First-principles data

crystal & case & functional & remark & ⁶⁷Zn quadrupolar coupling constant C_Q [MHz] \\
\hline
amorphous InGaZnO$_{4}$ cooled from the melt at 3 K/ps & Zn atom (bonded to 4 O; 3.81 Å from the defect) at an O vacancy holding one H (charge +1; as H on metal; the missing O was bonded to 1 In and 2 Ga; nearest metals Ga at 1.5 Å, Ga at 2.0 Å, In at 2.5 Å, In at 3.2 Å and Ga at 3.6 Å) & HSE06 on r²SCAN geometries & such values missed their lab check; a learned potential made the glass; includes a lasting rearrangement of the glass; the sign means little, as η is near 1 & 22.9 \\